First-principles data

formula; symmetry; system; functional; result
Y2Ru; I4/mmm; -; r²SCAN+rVV10; "layer strain upon isolation from the bulk -0.6 %; centre-to-centre layer separation in the crystal 6.49 Å; minimum interatomic separation between neighbouring layers 4.01 Å"
ZnWO4; C2/c; neutral O vacancy, site 8f at 0.23 0.46 0.26, O-rich; r²SCAN+rVV10; "energy of formation with atoms fixed at their unrelaxed positions 5.46 eV; change in total magnetic moment 0.0 μB"